First-principles data

Crystal & Space group & Functional & Remark & E$_{form}$ [eV atom⁻¹] \\
\hline
Mo$_{3}$Ta$_{2}$ & R$\bar{3}$m, rhombohedral & OFR2 & doubtful: it includes the strain energy of another functional's geometry & -0.17 \\
AuAg6In2 & C2/m & PET-OMat-S (machine-learned potential) & - & -0.08 \\
Zr$_{2}$Hf$_{5}$C$_{7}$ & I4/mmm, tetragonal & SCAN & doubtful: it includes the strain energy of another functional's geometry & -1.09 \\
Ga4As3Bi & P-43m & DFT-r2SCAN & - & -0.29 \\
FeCo6NiPd & Cm & DFT-PBEsol & - & 0.04 \\
MoNbSe$_{3}$Te & Pmn2$_{1}$, orthorhombic & rVV10 & - & -0.56 \\
RuLaSbO$_{6}$ & P312, trigonal & DFT-r2SCAN & - & -2.08 \\
Ti$_{6}$Ge$_{2}$Pt & P$\bar{6}$2m, hexagonal & PET-OMat-S (machine-learned potential) & - & -0.62 \\